Ba3 Cl2 In2 O5 (space group No. 139) by DFT-r2SCAN → density 5.79 g/cm^3, formation energy ΔE_cp relative to the most competing phases -4 meV atom⁻¹, cohesive energy (E_coh) 4.83 eV per atom